Simulation summary

r²SCAN+rVV10 predicts that one He atom in SiO2 glass of ordinary density modelled by the bond-switching method (site of lowest insertion energy in one supercell, nearest atom of the unperturbed glass 3.21 Å from its center, tightest contact He–O 3.21 Å, thermal motion neglected) (remark: the glass is a bond-switching model) has a harmonic wavenumber of the guest with the glass held still (highest mode) of 70 cm-1.
r²SCAN+rVV10 gives one N2 molecule in methyl-terminated OSG (SiCOH) with Me/Si ≈ 0.67 (Si27C18O45H54 cell) (saddle point at a single cell's diffusion bottleneck, whose center is 2 Å from the closest atom of the guest-free glass, closest contact d(N–H) = 2.61 Å) (remark: the glass is a bond-switching model; the top is approximate, as no saddle converged) a harmonic wavenumber of the guest with the glass held still (highest mode) of 2490 cm-1, a harmonic wavenumber of the guest with the glass held still (2nd highest mode) of 140 cm-1, a harmonic wavenumber of the guest with the glass held still (3rd highest mode) of 120 cm-1, a harmonic wavenumber of the guest with the glass held still (4th highest mode) of 100 cm-1 and a harmonic wavenumber of the guest with the glass held still (5th highest mode) of 90 cm-1.
r²SCAN+rVV10 predicts that one NH3 molecule in hydrogenated amorphous silicon carbonitride (SiCN:H) with 39% H (modelled as Si36N22C28H54) (at one cell's lowest site, centred 0.33 Å from the nearest atom of the undisturbed glass, closest contact N to Si 1.80 Å, at rest) (remark: the glass is a bond-switching model; bonds of the glass change) has a harmonic wavenumber of the guest with the glass held still (highest mode) of 3500 cm-1, a harmonic wavenumber of the guest with the glass held still (2nd highest mode) of 2960 cm-1, a harmonic wavenumber of the guest with the glass held still (3rd highest mode) of 2580 cm-1, a harmonic wavenumber of the guest with the glass held still (4th highest mode) of 1630 cm-1, a harmonic wavenumber of the guest with the glass held still (5th highest mode) of 1510 cm-1 and a harmonic wavenumber of the guest with the glass held still (6th highest mode) of 1370 cm-1.
r²SCAN+rVV10 predicts that one CH4 molecule in a-SiOCN containing 11 at.% H (Si40O40N18C10H14 cell) (static geometry at the minimum-energy site of one simulation cell, centre 2.76 Å from the closest atom of the guest-free glass, closest contact H···H = 2.38 Å) (remark: the glass is a bond-switching model) has a harmonic wavenumber of the guest with the glass held still (highest mode) of 3140 cm-1, a harmonic wavenumber of the guest with the glass held still (2nd highest mode) of 3130 cm-1, a harmonic wavenumber of the guest with the glass held still (3rd highest mode) of 3120 cm-1, a harmonic wavenumber of the guest with the glass held still (4th highest mode) of 3010 cm-1, a harmonic wavenumber of the guest with the glass held still (5th highest mode) of 1540 cm-1 and a harmonic wavenumber of the guest with the glass held still (6th highest mode) of 1540 cm-1.
r²SCAN+rVV10 gives one H2 molecule in Si28B6P4O75 model of BPSG with three B and two P for every 14 Si (site of lowest insertion energy in one supercell, nearest atom of the unperturbed glass 2.75 Å from its center, tightest contact H–O 2.51 Å, thermal motion neglected) (remark: the glass is a bond-switching model) a harmonic wavenumber of the guest with the glass held still (highest mode) of 4310 cm-1, a harmonic wavenumber of the guest with the glass held still (2nd highest mode) of 420 cm-1, a harmonic wavenumber of the guest with the glass held still (3rd highest mode) of 320 cm-1, a harmonic wavenumber of the guest with the glass held still (4th highest mode) of 310 cm-1 and a harmonic wavenumber of the guest with the glass held still (5th highest mode) of 170 cm-1.
r²SCAN+rVV10 gives one triplet O2 molecule in phosphosilicate glass (P/Si molar ratio 0.125, simulated as Si32P4O74) (at one cell's bottleneck, in a ring of 9 Si, 1 P and 10 O atoms, centred 2.06 Å from the nearest atom of the undisturbed glass, closest contact O to O 2.51 Å, at the transition state) (remark: the glass is a bond-switching model; the search can miss sites where the gas takes an electron or reacts) a harmonic wavenumber of the guest with the glass held still (highest mode) of 1630 cm-1, a harmonic wavenumber of the guest with the glass held still (2nd highest mode) of 290 cm-1, a harmonic wavenumber of the guest with the glass held still (3rd highest mode) of 240 cm-1, a harmonic wavenumber of the guest with the glass held still (4th highest mode) of 160 cm-1 and a harmonic wavenumber of the guest with the glass held still (5th highest mode) of 140 cm-1.
r²SCAN+rVV10 predicts that one He atom in hydrogenated amorphous silicon carbonitride (a-SiCN:H, 21 at.% H, Si46N32C26H28 cell) (site of lowest insertion energy in one supercell, nearest atom of the unperturbed glass 2.19 Å from its center, tightest contact He–H 2.20 Å, thermal motion neglected) (remark: the glass is a bond-switching model) has a harmonic wavenumber of the guest with the glass held still (highest mode) of 190 cm-1, a harmonic wavenumber of the guest with the glass held still (2nd highest mode) of 160 cm-1 and a harmonic wavenumber of the guest with the glass held still (3rd highest mode) of 90 cm-1.